Task: estimate the RPBE//r2SCAN+rVV10 result for the reaction Ge2H6(g) → GeH3* + GeH3* (dissociative adsorption; GeH3 goes to the Ge atom and GeH3 to the Si atom) at the two atoms of one dimer (bare Ge and bare Si) on H-terminated Ge(001)-(2×1) except at the reaction site (2.56 nm² cell) (remark: not checked against measurements).
Answer: adsorption energy before reaction (negative if bound) 0.19 eV and reaction energy (from the separated reactants to the product, at the best site found) -1.45 eV